First-principles data

Compound	Space group	Method	Mean interatomic distance between aluminum and its 6 nearest neighbouring atoms [Å]	Mean interatomic distance between indium and its 6 nearest neighbouring atoms [Å]
Ag2AlInO4	C2/m	r2SCAN	1.957	2.155